First-principles data

Within transition-state theory on optB88-vdW//r2SCAN+rVV10, HfCl4 adsorbed on a full inhibitor layer of imidazole (bound by imidazole → C3H3N2* + ½ H2; 6.1 per nm²), less one molecule per cell, on Cu (111), bare (lateral cell area 1.48 nm², under 10 Pa of gas) (remark: not checked against measurements; with estimated vibrations) is found to have a log10 of the equilibrium fractional coverage by the intact molecule at 250 °C, ignoring reactions of -4.3.
Within optB88-vdW//r2SCAN+rVV10, the reaction Hf(MeCp)2Me2 → C14H19Hf* + H* (by C-H scission; Hf(MeCp)2Me2 = dimethylbis(methylcyclopentadienyl)hafnium) at a full inhibitor layer of acetic acid (bound by AcOH → C2H3O2* + ½ H2; 7.4 per nm²) on bare W(110) (1.48 nm² cell) (remark: not checked against measurements; from a constrained structure, not a true saddle; its electronic state is in doubt; the inhibitors move aside, over an unknown barrier) is found to have an E$_{a}$ from the adsorbed state of 5.10 eV.
The reaction Ru(EtCp)* + H2 → RuH(EtCp)* + H* (with that H on an atom that held the fragment) on amorphous Si3N4 with 4.3 NH2 and 4.3 NH per nm², carrying the product of N-H* + Ru(EtCp)(NC4H4) → N-Ru(EtCp)* + pyrrole (1.16 nm² cell, gas at 10 Pa) was studied in transition-state theory on optB88-vdW//r2SCAN+rVV10 (remark: not checked against measurements; a higher saddle may lie on the way; a lower path may exist; its edge-sharing tetrahedra may be unusually reactive; one patch of a glass that a learned potential made; the precursor's own reaction is doubtful; the slab has a lower form), where its Arrhenius activation energy of the reaction from the adsorbed state at 250 °C equals 1.05 eV, its log10[k(250 °C)/s⁻¹] for the adsorbed precursor state reacting equals 0.3, its log10 k$_{r}$ (reverse reaction, k$_{r}$ in s⁻¹) at 250 °C equals 4.3 and its log10 of the gross forward rate per site in s⁻¹ at 250 °C, not corrected for the reverse reaction equals -6.9.
Within transition-state theory on ωB97M-V//r2SCAN+rVV10, H2O adsorbed on a full inhibitor layer of acetic acid (bound by AcOH + OH* → C2H3O2* + H2O; 6.7 per nm²) on amorphous HfO$_{2}$ surface with an OH density of 6.7 nm⁻² (supercell area of 1.19 nm²) (remark: r2SCAN+rVV10 missed its lab check on layers' densities and losses; one patch of a glass that a learned potential made) is found to have an Arrhenius activation energy of molecular desorption at 250 °C of 0.48 eV, a log10 of the first-order rate constant for molecular desorption in s⁻¹ at 150 °C of 10.2, a log10 of the first-order rate constant for molecular desorption in s⁻¹ at 250 °C of 11.3, a log10 of the first-order rate constant for molecular desorption in s⁻¹ at 350 °C of 12.0 and a log10 of the first-order rate constant for molecular desorption in s⁻¹ at 450 °C of 12.5.
The initial uptake of tetrakis(tert-butoxo)hafnium with no inhibitor on bare Cu(111) versus bare amorphous Al2O3 (precursor at 10 Pa) was studied in transition-state theory on optB88-vdW//r2SCAN+rVV10 (no better than guessing on published processes) (remark: r2SCAN+rVV10 missed its lab check on sticking probabilities; first steps on ideal surfaces, not a film's selectivity; one patch of a glass that a learned potential made; the limits are for a further step that takes 1 s or no time; this approach missed its lab check on selectivity; uptake on bare Al2O3 may be too high), where its lower limit of the decimal logarithm of the uptake rate on Cu(111) relative to that on bare Al$_{2}$O$_{3}$ at 250 °C equals -4.0, its lower limit of the decimal logarithm of the uptake rate on Cu(111) relative to that on bare Al$_{2}$O$_{3}$ at 350 °C equals -6.5, its upper bound of lg(r(Cu(111))/r(bare Al$_{2}$O$_{3}$)) at T = 250 °C equals -1.0 and its upper bound of lg(r(Cu(111))/r(bare Al$_{2}$O$_{3}$)) at T = 350 °C equals -2.1.
The reaction F* + HfCp(NMe2)3 → NMe2* + Hf(C5H5)F(NMe2)2 (HfCp(NMe2)3 = (cyclopentadienyl)tris(dimethylamido)hafnium) on TiN(111), with a full layer of F in the places of the next N (0.93 nm² cell, gas at 10 Pa) was studied in transition-state theory on optB88-vdW//r2SCAN+rVV10 (remark: not checked against measurements), where its Arrhenius activation energy for product desorption into the gas phase at 250 °C equals 0.79 eV and its log10 k$_{des}$ (k$_{des}$ in s⁻¹) for the gaseous product at 250 °C equals 10.9.
Within rev-vdW-DF2//r2SCAN+rVV10, the reaction RuO4 → RuO2* + O* + O* on bare TiC(100) slab (supercell area of 1.21 nm²) (remark: r2SCAN+rVV10 missed its lab check on barriers; a structure isn't fully relaxed; its electronic state is in doubt; the path was followed in a higher electronic state) is found to have an E$_{a}$ from the adsorbed state of 1.04 eV, a TS energy relative to separated reactants of -2.88 eV and a maximum activation energy from any minimum along the reaction path of 1.32 eV.
The reaction O-H* + TiI4 → O-TiI3* + HI at a full inhibitor layer of (dimethylamino)trimethylsilane (bound by SiMe3(NMe2) + H* → SiC3H9* + C2H7N; 2.8 per nm²), less one molecule per cell, on amorphous SiO$_{2}$ surface with an OH density of 4.1 nm⁻² (supercell area of 1.45 nm²) was studied in r2SCAN+rVV10 (remark: one patch of a glass that a learned potential made; the slab has a lower form), where its Bader net atomic charge of the reacting O at the saddle point equals -1.42 e, its Bader net atomic charge of the reacting H at the saddle point equals 0.39 e, its Bader net atomic charge of the reacting Ti at the saddle point equals 1.83 e and its Bader net atomic charge of the reacting I at the saddle point equals -0.45 e.
Within ωB97M-V//r2SCAN+rVV10, tricarbonyl(trimethylenemethane)ruthenium adsorbed on a full inhibitor layer of (dimethylamino)trimethylsilane (bound by SiMe3(NMe2) + H* → SiC3H9* + C2H7N; 3.3 per nm²) on Si0.5Ge0.5(100), with OH on each dimer's Si and H on its Ge, on alternate sides of the row (1.22 nm² cell) (remark: not checked against measurements; one random arrangement of the alloy) is found to have an E$_{ads}$ of the molecule (negative = bound) of -0.53 eV.
Within transition-state theory on optB88-vdW//r2SCAN+rVV10, the reaction MoO2Cl2 → MoO2Cl* + Cl* at a full inhibitor layer of butanethiol (bound by BuSH → C4H9S* + ½ H2; 5.7 per nm²) on (2×2)-O/Ru(0001) with 1/4 ML of O at hcp sites (lateral cell area 1.76 nm², under 10 Pa of gas) (remark: not checked against measurements; from a constrained structure, not a true saddle; the inhibitors move aside, over an unknown barrier; the product can fall back, so it assumes a further step that takes 1 s; the top may be a constrained point on the way into the layer; with estimated vibrations) is found to have a log10 of the net turnover frequency in s⁻¹ at 250 °C, neglecting competing reactions of -23.6, a log10 of the net turnover frequency in s⁻¹ at 400 °C, neglecting competing reactions of -21.3 and a log10 of the net turnover frequency in s⁻¹ at 550 °C, neglecting competing reactions of -19.8.
Within optB88-vdW//r2SCAN+rVV10, the reaction Cl* + MoOCl4 → MoOCl5* (bound by one of its O in the place of that Cl) on Si(100)-(2×1), with one Cl on each dimer atom (1.18 nm² cell) (remark: r2SCAN+rVV10 missed its lab check on barriers) is found to have an E$_{a}$ from the adsorbed state of 0.95 eV and a TS energy relative to separated reactants of 0.37 eV.
Within r2SCAN+rVV10, the reaction O-[C3H9Si]* + MoCl5 → O-MoCl4* + [C3H9Si]Cl at a full inhibitor layer of (dimethylamino)trimethylsilane (bound by SiMe3(NMe2) + H* → SiC3H9* + C2H7N; 2.8 per nm²) on hydroxylated wurtzite ZnO(0001), with 5.6 bridging OH per nm² (1.44 nm² cell) (remark: a surface atom is drawn up, over an unknown barrier; may be too low, as electrons probably enter the slab's coarsely sampled conduction band; other bonds change too; the polar slab has an unscreened field) is found to have a Bader net atomic charge of the reacting O at the saddle point of -1.07 e, a Bader net atomic charge of the reacting Si at the saddle point of 2.94 e, a Bader net atomic charge of the reacting Mo at the saddle point of 2.23 e and a Bader net atomic charge of the reacting Cl at the saddle point of -0.60 e.
Within transition-state theory on r2SCAN+rVV10, the reaction [C4H9S]* + Ru(EtCp)2 → EtCp* + [C4H9S]Ru(EtCp) (Ru(EtCp)2 = bis(ethylcyclopentadienyl)ruthenium) at a full inhibitor layer of butanethiol (bound by BuSH + OH* → C4H9S* + H2O; 5.8 per nm²) on hydroxylated (0001) surface of hexagonal La$_{2}$O$_{3}$ with 10.0 OH groups per nm² (lateral cell area 1.20 nm², under 10 Pa of gas) (remark: not checked against measurements; crowded by its periodic images; from a constrained structure, not a true saddle; the final products' energy is unknown; the slab has a lower form; the surface has many forms, and lower ones may exist; with estimated vibrations) is found to have a log10 of the net turnover frequency in s⁻¹ at 150 °C, neglecting competing reactions of -120.9, a log10 of the net turnover frequency in s⁻¹ at 250 °C, neglecting competing reactions of -98.1 and a log10 of the net turnover frequency in s⁻¹ at 350 °C, neglecting competing reactions of -82.6.
The reaction SiMe3(NMe2) → SiC4H12N* + CH3* (SiMe3(NMe2) = (dimethylamino)trimethylsilane) on clean amorphous Al$_{2}$O$_{3}$ (lateral cell area 1.11 nm², under 10 Pa of gas) was studied in transition-state theory on rev-vdW-DF2//r2SCAN+rVV10 (remark: this method missed its lab check on sticking probabilities; one patch of a glass that a learned potential made), where its log10[k(250 °C)/s⁻¹] for the adsorbed precursor state reacting equals 2.2, its log10 k$_{r}$ (reverse reaction, k$_{r}$ in s⁻¹) at 250 °C equals -2.3 and its log10 of the gross forward rate per site in s⁻¹ at 250 °C, not corrected for the reverse reaction equals 2.1.
Within transition-state theory on optB88-vdW//r2SCAN+rVV10, the reaction MoO2Cl2 → MoO2Cl* + Cl* at a full inhibitor layer of butylphosphonic acid (bound by BuPO3H2 → PC4H10O3* + H*; 2.8 per nm²), less one molecule per cell, on OH-covered wurtzite CoO(0001) (5.7 bridging OH/nm²) as a model for the native oxide on Co (lateral cell area 1.40 nm², under 10 Pa of gas) (remark: not checked against measurements; the inhibitors move aside, over an unknown barrier; the product can fall back, so it assumes a further step that takes 1 s; this method nearly closes the oxide's gap; with estimated vibrations) is found to have a log10 of the net turnover frequency in s⁻¹ at 250 °C, neglecting competing reactions of 4.1, a log10 of the net turnover frequency in s⁻¹ at 400 °C, neglecting competing reactions of 3.6 and a log10 of the net turnover frequency in s⁻¹ at 550 °C, neglecting competing reactions of 2.0.
The reaction MoO2Cl2 → MoOCl2* + O* on Mo(110) surface covered by half a monolayer of oxygen on triply coordinated sites in a (2×1) pattern (supercell area of 1.12 nm²) was studied in rev-vdW-DF2//r2SCAN+rVV10 (remark: not checked against measurements), where its reaction energy before product desorption, relative to the separated reactants equals -2.25 eV.
The reaction O-[C5H13O2Si]* + MoO2Cl2 → O-MoO2Cl* + [C5H13O2Si]Cl at a full inhibitor layer of trimethoxy(propyl)silane (bound by Si(nPr)(OMe)3 + H* → SiC5H13O2* + CH4O; 2.0 per nm²) on amorphous WO$_{3}$ with an OH density of 4.1 nm⁻², as a model of native W oxide (supercell area of 1.46 nm²) was studied in ωB97M-V//r2SCAN+rVV10 (remark: not checked against measurements; an unconfirmed saddle; one patch of a glass that a learned potential made), where its TS energy relative to separated reactants equals 1.21 eV and its E$_{a}$ from the adsorbed state equals 1.95 eV.
The reaction MoCl5 → MoCl4* + Cl* at a full inhibitor layer of acetylacetone (enol) (bound by Hacac + OH* → C5H7O2* + H2O; 3.0 per nm²) on hydroxylated ($\bar{1}$11) surface of monoclinic ZrO$_{2}$, with 4.5 bridging OH groups per nm² (supercell area of 1.33 nm²) was studied in HSE06-D3(BJ)//r2SCAN+rVV10 (remark: not checked against measurements; the inhibitors move aside, over an unknown barrier; the top may be a constrained point on the way into the layer), where its TS energy relative to separated reactants equals 0.88 eV and its TS energy on the inhibited surface relative to that on the uninhibited surface, each at its best site equals 4.30 eV.
Within transition-state theory on r2SCAN+rVV10, the reaction [C4H7O]* + MoCl5 → Cl* + [C4H7O]MoCl4* at a full inhibitor layer of butanal (bound by butanal → C4H7O* + ½ H2; 5.4 per nm²) on Pt (111), bare (lateral cell area 1.67 nm², under 10 Pa of gas) (remark: not checked against measurements; an unconfirmed saddle; the adsorbed precursor is ionized, so this holds only at about one per cell; the product can fall back, so it assumes a further step that takes 1 s; the reference layer relaxed to a lower form; with estimated vibrations) is found to have a log10 of the net turnover frequency in s⁻¹ at 250 °C, neglecting competing reactions of -16.8, a log10 of the net turnover frequency in s⁻¹ at 400 °C, neglecting competing reactions of -16.1 and a log10 of the net turnover frequency in s⁻¹ at 550 °C, neglecting competing reactions of -15.7.
The reaction C2H3O2* → CH3* + CO2 at a full inhibitor layer of acetic acid (bound by AcOH → C2H3O2* + ½ H2; 5.2 per nm²) on clean c-TaN(100), distorted (supercell area of 1.54 nm²) was studied in RPBE//r2SCAN+rVV10 (remark: r2SCAN+rVV10 missed its lab check on layers' densities and losses; the ideal slab's distortion is peculiar to this cell), where its E$_{rxn}$, adsorbed final state equals 2.09 eV.
Within r2SCAN+rVV10, H2 adsorbed on a full inhibitor layer of acetylacetone (enol) (bound by Hacac + OH* → C5H7O2* + H2O; 2.5 per nm²) on amorphous-like RuO$_{2}$ layer on Ru(0001) with 3.8 surface OH per nm² (modelling Ru's native oxide) (supercell area of 1.57 nm²) (remark: this method missed its lab check on layers' densities and losses; one patch of a glass that a learned potential made) is found to have an E$_{ads}$ of the molecule (negative = bound) of -0.10 eV.